Computed values

Crystal, Space group, System, Functional, Result
tetragonal Y2ZrN3, I4/mmm, "O_i (q = 0), 30-atom cell", HSE06 hybrid DFT, density of states within about 0.4 eV of the Fermi level 0.114 states/eV per atom
rock salt scandium monoselenide, -, -, BEEF-vdW, density of states within about 0.4 eV of the Fermi level 0.710 states/eV per atom
TaTi5In2, I4/mmm, -, HSE06 hybrid DFT, density of states within about 0.4 eV of the Fermi level 0.776 states/eV per atom; energy of mixing from Ti3In and Ta3In in the P4/mmm structure -36.89 meV/atom
cubic Fe3SnC, Pm-3m, "As_Sn, 1 in 8", HSE06 hybrid DFT, density of states within about 0.4 eV of the Fermi level 0.193 states/eV per atom